Computed values

| Compound | Space group | Case | Method | Remark | Result |
|---|---|---|---|---|---|
| Ca2CdZnS4 (calcium cadmium zinc sulfide) | Pmm2 | - | PET-MAD-S 1.6+D3(BJ) (machine-learned potential) | - | volume 26.0 A^3/atom |
| Hf-Zr-Pt-Pd compound Hf3Zr3PtPd | R-3 | m/n superlattice, m = 2, n = 2 | DFT-PBEsol | - | computed band gap 0.00 eV |
| PbFCl-type BaFI | - | - | DFT (r2SCAN) | doubtful | reciprocal of the direction-averaged inverse hole effective mass 1.021 mₑ |
| MgZnC | P4/nmm | 1 + 1 superlattice | TM | - | volume 12.1 A^3/atom |
| Ir-Co-Ni compound IrCo2Ni2 | P4/n | m/n superlattice, m = 2, n = 2 | DFT-PBEsol | doubtful | net spin moment 0.73 Bohr magnetons per atom |
| Cr3Mo3Ge2 (chromium molybdenum germanide) | R-3 | m/n superlattice, m = 2, n = 2 | hybrid DFT (HSE06) | - | volume 13.3 A^3/atom |
| Mn-Co-Pt compound MnCoPt2 | P4/mmm | - | DFT (r2SCAN) | not the ground state; doubtful | E_form -0.43 eV/atom |
| SrPt3C | P4mm | - | revTPSS | doubtful: it includes the strain energy of another functional's geometry | E_form -0.14 eV/atom |
| BaSrCoGe (barium strontium cobalt germanide) | Pm | m/n superlattice, m = 2, n = 2 | DFT-PBEsol | - | average DOS within approximately ±0.4 eV of the Fermi level 1.059 states/eV per atom |
| CuNiO2 | Pmmm | 3 + 3 superlattice | DFT-PBEsol | - | volume 10.1 A^3/atom |
| GaVO4 (gallium vanadium oxide) | I-4 | - | hybrid DFT (HSE06) | - | computed band gap 5.30 eV |
| GeIrPdSiTi2 | Pm | m/n superlattice, m = 1, n = 1 | DFT-PBEsol | - | E_form -0.86 eV/atom |